Calculated properties

Task: estimate the Boltzmann equation in PET-MAD, on a structure that the potential relaxed and DFT didn't result for Cs$_5$SiBiAs$_2$ [P2$_1$/m, No. 11] (temperature: 300).
Answer: average phonon linewidth-to-frequency ratio at room temperature from the Boltzmann transport equation with a machine-learned interatomic potential 8.49 %

Q: What does DFT (r2SCAN) give for bismuth oxide (Bi$_2$O$_3$) [I$\bar{4}$3d, No. 220]?
A: The formation energy per atom is -1.12 eV/atom.
Experimentally, Bi2O3 (P21/c) has a formation enthalpy of -137.1 kcal/mol (291 K).